DFT results

At the r2SCAN+rVV10 level, TaGe2(0001) [P6_222]/TeO3(0001) [R-3c] (remark: this method failed a lab check: work of separation) shows a work of separation of 4.55 J/m². At the r2SCAN+rVV10 level, SiTe2(01-11) [P-3m1]/CaHBr(001) [P4/nmm] (remark: this method failed a lab check: work of separation) shows a work of separation of 0.24 J/m².